Calculated properties

crystal; symmetry; case; method; remark; conduction band minimum below the vacuum level [eV]; expt.
3C-SiC (110) surface; F-43m; 13.9 Å film with H-terminated surfaces; PBEsol; -; 3.49; -
CeSrO3 (11-20) surface; P3m1; 3.9 Å slab; PBE+D3; -; 2.56; -
Cd2PI (11-20) surface; P3m1; 8.7 Å slab; PBE; -; 3.85; -
KAlTe2; I4/mcm; (101) surface, 8.0 Å film; PBE+D3; -; 2.73; -
WSSe; -; Cr_W in a sheet, doped with 14.3% chromium; PBE; doubtful; 3.57; -
MoWS2Se2; Pm; nanosheet, 1L nanosheet; rev-vdW-DF2; -; 3.94; -
hexagonal Y2O3 (0001) surface; P-3m1; 11.8 Å slab; HSE06@PBE; -; 1.78; Y2O3 (Ia-3): electron affinity 1.84 eV
BiNaSeTe (11-20) surface; R3m; 6.5 Å slab; LAK; -; 3.96; -
WO2; P63/mmc; nanosheet, 4L; LDA; -; 5.34; -
ZnTiAs2S8; C2; sheet, 2 layers; r²SCAN+D3(BJ); -; 5.54; -
La4S5O (010) surface; Cm; 4.3 Å slab; PBE+D3(BJ); -; 2.72; -
Al3P2As (11-20) surface; P3m1; 5.9 Å slab; LDA; -; 5.29; -
orthorhombic tridymite (SiO2); C2221; (110)-oriented surface, 4.4 Å slab; HSE06@PBE; -; 2.44; SiO2 (amorphous): electron affinity 0.9 eV (300 K, approximate)
BN; P-6m2; nanosheet, 2L; r2SCAN; doubtful; 1.03; BN (cubic, F-43m): electron affinity -0.3 eV
trigonal Te (0001) surface; -; 6.0 Å slab; PBEsol+SOC; -; 5.45; Te (P3121): electron affinity 4.6 eV
2H-WTe2; P63/mmc; nanosheet, 3L; rSCAN; -; 3.76; -
ordered Sn0.25Si0.25Ge0.5 (11-20) surface; P3m1; 8.2 Å film with H-terminated surfaces; PBEsol; -; 3.50; -
SnRb2F6 (10-10) surface; P-3m1; 10.7 Å slab; PBE; -; 2.23; -
InGaS2; P3m1; sheet, 2 layers; LDA; -; 4.93; -
CuPt-ordered GaAlAs2; R3m; (11-20) surface, 4.0 Å film; PBEsol; -; 3.78; -
Al2Si2O7; C2/c; (001) surface, 13.2 Å film; PBE; -; 2.04; -
Si3N4; -; thin film exposing the (0001) face, ca. 7 Å thick, outermost nitrogen exchanged for phosphorus; LDA; -; 4.51; -
WMoTe4; Pmma; sheet, 1 layer; optB88-vdW; -; 3.75; -
GeBi2Te4; R-3m; nanosheet, 2L; LDA+SOC; -; 4.95; -